Calculations on Ga10 Ge1 O20 Pb3 (C2/m) with HSE yield an electronic dielectric constant of 3.72, an optical index n of 1.93, a birefringence δ of 0.030, an electronic zero-frequency reflectivity R(0) of 0.100 and an electronic polarizability of 50.2 Å³ per formula unit.
Experimentally, NH6PO4 (I-42d) has a refractive index of 1.5 (at 1064 nm) and a size of the birefringence of 0.0454 (single crystal, at 589 nm, negative uniaxial). Calculations on NH6PO4 (I-42d) with r²SCAN (remark: has imaginary modes) yield an electronic dielectric constant of 2.32, an optical index n of 1.52, a birefringence δ of 0.071, an electronic zero-frequency reflectivity R(0) of 0.043, an electronic polarizability of 7.56 Å³ per formula unit and a highest longitudinal-optic (LO) polar mode frequency of 3343 cm-1.